| formula | space group | case | functional | electron effective mass [electron masses] |
|---|---|---|---|---|
| BaPbZr2O6 | P4/mmm | uniaxial strain ε = -1.5% along [110] | DFT-PBEsol | 0.47 |